DFT results

Task: estimate the r²SCAN result for tetragonal RuIrSi4 (space group P4/mmm).
Answer: density of electronic states g(E) within roughly 0.2 eV on either side of the Fermi level 0.503 states/eV per atom

Task: estimate the r²SCAN+rVV10 result for monoclinic PtNiGeSi (space group Pm) (+3% biaxial strain parallel to (100), zero out-of-plane strain).
Answer: density of electronic states g(E) within roughly 0.2 eV on either side of the Fermi level 0.288 states/eV per atom

Task: estimate the PBEsol result for WC-type MoP.
Answer: density of electronic states g(E) within roughly 0.2 eV on either side of the Fermi level 0.384 states/eV per atom and Fermi-surface average of vF 6.297 10⁵ m/s

Q: What does LDA give for TaNbCN (space group Pm)?
A: The density of electronic states g(E) within roughly 0.2 eV on either side of the Fermi level is 0.591 states/eV per atom.

Q: What does PBEsol give for tetragonal InNaO (space group P4/mmm) (biaxially strained by -1% in the (001) plane)?
A: The density of electronic states g(E) within roughly 0.2 eV on either side of the Fermi level is 0.215 states/eV per atom, the Fermi-surface average of vF is 6.076 10⁵ m/s, the strain energy Es is 1.077 meV per atom and the mean in-plane stress (negative in compression) is -1.016 GPa.

Q: What does rev-vdW-DF2 give for monoclinic Ta2NbTe6 (space group Cm) (biaxially strained by +0.75% in the (100) plane)?
A: The density of electronic states g(E) within roughly 0.2 eV on either side of the Fermi level is 0.387 states/eV per atom.

Task: estimate the PBE result for monoclinic CuCo2GaO4 (space group C2/m) (biaxially strained by +2.4% in the (100) plane).
Answer: density of electronic states g(E) within roughly 0.2 eV on either side of the Fermi level 0.248 states/eV per atom

Task: estimate the LDA result for tetragonal CuSnO2 (space group P4mm) ([001] axis strained uniaxially by +1.5%).
Answer: density of electronic states g(E) within roughly 0.2 eV on either side of the Fermi level 0.433 states/eV per atom and Fermi-surface average of vF 3.310 10⁵ m/s

Task: estimate the r²SCAN result for tetragonal In2PSb (space group P4/mmm).
Answer: density of electronic states g(E) within roughly 0.2 eV on either side of the Fermi level 0.553 states/eV per atom and Fermi-surface average of vF 7.378 10⁵ m/s

Q: What does PBEsol give for cubic CoTi2 (space group Fm-3m)?
A: The density of electronic states g(E) within roughly 0.2 eV on either side of the Fermi level is 0.963 states/eV per atom, the intraband plasma frequency ωp (isotropic average) is 4.526 eV and the ρ0λ averaged over transport directions is 8.307 10⁻¹⁶ Ω m².

Q: What does vdW-DF give for tetragonal Ti2Ta2NbCo5 (space group P4/mmm)?
A: The density of electronic states g(E) within roughly 0.2 eV on either side of the Fermi level is 1.292 states/eV per atom.

Q: What does PBEsol give for monoclinic ScBi2FeO6 (space group C2/m)?
A: The density of electronic states g(E) within roughly 0.2 eV on either side of the Fermi level is 0.448 states/eV per atom, the degree of spin polarisation around EF is -77.73 % and the largest atomic spin magnetic moment is 2.521 μB.

Q: What does PBEsol give for rhombohedral PbCdTe2 (space group R-3m) (biaxially strained by -0.5% in the (0001) plane) (remark: doubtful)?
A: The density of electronic states g(E) within roughly 0.2 eV on either side of the Fermi level is 0.109 states/eV per atom.

Task: estimate the PBEsol result for epsilon-ZrH2 (space group I4/mmm).
Answer: density of electronic states g(E) within roughly 0.2 eV on either side of the Fermi level 0.193 states/eV per atom and Fermi-surface average of vF 4.547 10⁵ m/s

Q: What does PBE give for rhombohedral MoTi2Cr2N5 (space group R3m)?
A: The density of electronic states g(E) within roughly 0.2 eV on either side of the Fermi level is 0.353 states/eV per atom, the degree of spin polarisation around EF is -26.79 % and the largest atomic spin magnetic moment is 2.408 μB.

Task: estimate the PBEsol result for tetragonal La2MnN2Cl2 (space group I4/mmm).
Answer: density of electronic states g(E) within roughly 0.2 eV on either side of the Fermi level 0.336 states/eV per atom and degree of spin polarisation around EF -80.75 %